Q: What does DD-PBE0 on HSE06 geometries give for the (Cd_Ga–Cd_Ga) defect complex in GaN (charge -1, spin 1/2, about Cs symmetry, nucleus: Ga with 4 N at 1.89 to 1.95 Å, 1.89 Å from the atom with the most spin, mean of 2 alike)?
A: The ⁶⁹Ga quadrupole coupling constant is 8.08 MHz and the net spin within the atom's Voronoi cell is -0.004 electrons.

Task: estimate the HSE06 result for the (C_O–Mg_Ga) defect complex in beta-Ga2O3 (charge 0, spin 1/2, on the O site with 3 Ga at a mean 1.91 Å and the Ga site with 6 O at a mean 2.00 Å, about C1 symmetry, nucleus: Ga with 6 O at 1.89 to 2.09 Å, 4.47 Å from the atom with the most spin).
Answer: ⁶⁹Ga quadrupole coupling constant -11.2 MHz, quadrupolar asymmetry parameter ηQ 0.78, net spin within the atom's Voronoi cell 0.002 electrons, s-projected spin magnetization within the atom's PAW sphere 0.001 electrons, PAW-sphere p spin population of the atom 0.001 electrons and d-orbital spin population in the atom's PAW sphere 0.001 electrons